First-principles data

r2SCAN + one-dimensional multiphonon theory with HSE06 coupling gives P_Al in sapphire (alumina) (spin state with total moment 0 μB for defect charge +2 and 1 μB for defect charge +1) (remark: one charge is never the lowest (negative U); such values missed their lab check badly, and real capture can be far faster) a hole capture cross-section σ_p at room temperature via direct multiphonon emission, defect charge q = +1 before capture of 1.2e-23 cm².
HISS + one-dimensional multiphonon theory with HSE06 coupling predicts that Ti_Hf in o-hafnium oxide in Pca21, No. 29 (spin state with total moment 0 μB for defect charge 0 and 1 μB for defect charge -1) (remark: depends on where the coupling is taken; such values missed their lab check badly, and real capture can be far faster) has a direct non-radiative multiphonon capture cross-section for electrons at room temperature, defect initially in charge state 0 of 2.4e-20 cm².
HISS + one-dimensional multiphonon theory with HSE06 coupling predicts that Si_N in wurtzite gallium nitride in P63mc, No. 186 (spin state with total moment 0 μB for defect charge +3 and 1 μB for defect charge +2) (remark: it has rearranged away from the named sites; one charge is never the lowest (negative U); the same atoms are lower as another defect; from an extrapolated curve; other routes probably dominate; such values missed their lab check badly, and real capture can be far faster) has a direct non-radiative multiphonon capture cross-section for electrons at room temperature, defect initially in charge state +3 of 2.1e-24 cm².
DD-r2SCAN + one-dimensional multiphonon theory with HSE06 coupling predicts that Ti_Si in beta-silicon nitride in P63/m, No. 176 (spin state with total moment 1 μB for defect charge -1 and 2 μB for defect charge -2) (remark: other routes probably dominate; depends on where the coupling is taken; such values missed their lab check badly, and real capture can be far faster) has a direct non-radiative multiphonon capture cross-section for electrons at room temperature, defect initially in charge state -1 of 2.2e-20 cm².